Calculated properties

| formula | space group | method | remark | largest atomic moment [μB] | magnetisation [T] | lead of parallel spins over the best other order [meV per magnetic atom] |
|---|---|---|---|---|---|---|
| Ir4Ba5NaO18 | P1, #1 | r²SCAN | the magnetic order is undecided | 0.93 | 0.03 | -51 |